Computed values

Compound	Space group	Method	Computed TB-mBJ direct–fundamental bandgap difference ΔEg [eV]
tetragonal Cd7Se6Cl2	P-4m2, No. 115	mBJ	0.00